Simulation summary

According to vdW-DF2, trigonal LuO₆SbZr (P312) (remark: doubtful) has a hole mass (harmonic mean over directions) of 2.288 m_e.
According to DFT-PBEsol, rhombohedral Ge₅SSe₃Te (R3m) has a hole mass (harmonic mean over directions) of 0.204 m_e.
According to DFT-PBEsol, tetragonal I₄SeTl₂ (I4/mmm) has a hole mass (harmonic mean over directions) of 0.587 m_e.
According to DFT-PBEsol, monoclinic GeO₈SrV₂ (C2/m) has a hole mass (harmonic mean over directions) of 1.827 m_e, a shear modulus (Hill average) of 37.58 GPa, a Young's modulus (Hill average) of 94.02 GPa, a Poisson's ratio (Hill average) of 0.251 and a longitudinal speed of sound in a polycrystal of 5.361 km/s.
At the r²SCAN+D3(BJ) level, monoclinic Ga₂Te₅ (C2/m) shows a hole mass (harmonic mean over directions) of 0.295 m_e.
At the DFT-r2SCAN level, monoclinic HfO₆PtSr₂ (C2/m) (remark: doubtful) shows a hole mass (harmonic mean over directions) of 2.996 m_e.
At the DFT-PBEsol level, Be2Sn2P3Sb (C2) (remark: doubtful: the gap is so narrow that the bands may be inverted) shows a hole mass (harmonic mean over directions) of 0.162 m_e.
According to r²SCAN+rVV10, tetragonal CdGe₂MgP₄ (I-4) has a hole mass (harmonic mean over directions) of 0.285 m_e.